Q: What does HISS give for a N dopant on an O site (N_O) in sapphire (alumina) (net spin 1 μB at charge +4 and 0 μB at charge +3) (remark: it has rearranged away from the named sites; the same atoms are lower as another defect; an unsure charge correction; this method missed its lab check)?
A: The (3+/4+) transition level above the valence band is 0.80 eV and the (3+/4+) transition level below the conduction band is 8.64 eV.

Q: What does G0W0@r2SCAN + r2SCAN+rVV10 relaxation energies give for an Ir dopant on a Zn site (Ir_Zn) in cubic zinc telluride (remark: spin-orbit coupling matters here, and is left out; less sure for a partly filled d or f shell; a charge may not be stable; a doubtful quasiparticle; not converged with the cell's size; not checked against measurements)?
A: The (+/2+) double donor level above the valence band is 0.32 eV.

Q: What does r²SCAN give for a defect pair of a vacant As site and a Se dopant on an As site (Va_As–Se_As) in zinc-blende gallium arsenide [No. 216] (net spin 1 μB at charge +1 and 0 μB at charge 0) (remark: one charge is never the lowest (negative U); this method missed its lab check)?
A: The (0/+) donor level above the valence band is 0.19 eV and the (0/+) donor level below the conduction band is 0.77 eV.

Q: What does r²SCAN give for Y on Ge's site in α-quartz GeO2 [P3121] (net spin 1 μB at charge +2 and 2 μB at charge +1) (remark: it has rearranged away from the named sites; the same atoms are lower as another defect; the spin is unsure; may be a broken-symmetry spin state; one charge would lose its carrier to a band; this method missed its lab check)?
A: The (+/2+) double donor level above the valence band is -0.27 eV and the (+/2+) double donor level below the conduction band is 4.48 eV.

Q: What does dielectric-dependent range-separated hybrid r2SCAN give for Hf-substitutional Co in freestanding ML 1T-HfSe2 (remark: depends on the cell's size; such values missed their lab check)?
A: The (-/0) acceptor level above the valence band is 0.37 eV, the (-/0) acceptor level below the conduction band is 1.69 eV and the ε(0/-1) − E_vac is -6.12 eV.

Q: What does DD-RSH-CAM give for a Cd dopant on a Hf site (Cd_Hf) in CdI2-type hafnium disulfide (remark: not converged with the cell's size; a charge may not be stable)?
A: The (-/0) acceptor level above the valence band is 0.55 eV, the (-/0) acceptor level below the conduction band is 1.51 eV, the (2-/-) double acceptor level above the valence band is 0.62 eV and the (2-/-) double acceptor level below the conduction band is 1.45 eV.

Task: estimate the HSE06 result for a defect pair of a substitutional S dopant and a substitutional Al dopant (S_Ge–Al_Ge) in alpha-germanium (net spin 0 μB at charge +1 and 1 μB at charge 0) (remark: depends on the cell's size).
Answer: (0/+) donor level above the valence band 0.55 eV and (0/+) donor level below the conduction band 0.25 eV

Q: What does r²SCAN give for an oxygen divacancy (Va_O–Va_O) in monoclinic hafnium oxide (on the O site with 4 Hf neighbours at a mean 2.20 Å and the O site with 3 Hf neighbours at a mean 2.08 Å, net spin 0 μB at charge +2 and 1 μB at charge +1, in a metastable form at charge +2) (remark: the pair isn't bound at some charges; this method missed its lab check)?
A: The (+/2+) double donor level above the valence band is 2.82 eV and the (+/2+) double donor level below the conduction band is 1.76 eV.